DFT results

| formula | space group | system | functional | remark | result |
|---|---|---|---|---|---|
| hexagonal Ni3Pt2Y | P6/mmm | lutetium substituting for yttrium (Lu_Y), 1 out of 6 | HSE06 hybrid DFT | doubtful: the cells may be in different spin or electronic states, so their differences needn't come from the stated change | electronic density of states near the Fermi level (within about 0.4 eV) 0.356 states/eV per atom; spin polarisation near the Fermi level -32.59 %; total spin moment ms of the cell 15.46 μ_B; maximum spin magnetic moment on a single atom 1.000 μ_B |
| Ba4ZnHgAsP3 | P1 | - | HSE06 hybrid DFT | - | calculated Eg 1.04 eV |
| monoclinic HgCu2SiS3Se(010) slab | Cm | 7.8-Å-thick slab | HSE12s+SOC | doubtful: it includes the strain energy of another functional's geometry | γ_surf 0.40 J/m2 |
| Heusler InPd2Gd(110) slab | - | 9.5-Å-thick slab | DFT (PBEsol) | - | electronic density of states near the Fermi level (within about 0.2 eV) 0.636 states/eV per atom; spin polarisation near the Fermi level -12.04 %; maximum spin magnetic moment on a single atom 6.962 μ_B |